Simulation summary

## R-type (parallel) bilayer GaSe with the stacking sequence AbbA BccB, under +4% biaxial strain, stacking listed bottom to top, anions in uppercase
optB86b-vdW results
remark: not checked against measurements; sensitive to the choice of valence shells
interlayer spacing between the facing atomic planes: 3.121 Å

## heterobilayer with PtS2 on top of polar CuBiP2S6, (√3×√3)R30° on (1×1), polar layer strained to fit, with PtS2 on its Cu-bearing face and its dipole pointing toward that face
optB86b-vdW results
remark: not checked against measurements
interlayer spacing between the facing atomic planes: 2.960 Å
electrostatic potential step (vacuum above minus below): 0.109 V